First-principles data

With DFT (PBEsol), we obtain for Al_Pb in PbPd6Zn in P4/mmm (site fraction 1/4) a substitution energy of -1.43 eV.
With DFT (PBE), we obtain for a NiPdSi2(010) slab in Pmn21 (10.9 Å thick film) a mean distance to the nearest neighbour of 2.352 Å, a distance between the film's outermost nuclei of 9.637 Å and a shortest distance between two atoms of 2.272 Å.
Calculations on Cu_Pd in LiPd2Sn in Fm-3m (site fraction 1/16) with AM05 yield a density of states within about 0.4 eV of the Fermi level of 0.388 states/eV per atom.
With PBE+D3(BJ), we obtain for a 2D sheet of CuO2Sn in P4mm (N = 2 layers) a mean distance to the nearest neighbour of 2.020 Å, a height between the outermost atoms of 5.929 Å and a mean spacing of the layers of 4.380 Å.